First-principles data

crystal; symmetry; case; theory; min. optical phonon freq. at Γ (imag. as negative) [1/cm]
ordered Ga0.5Al0.5BP2; Pm; -0.8% equibiaxial strain in (100); hybrid DFT (HSE06); 90.82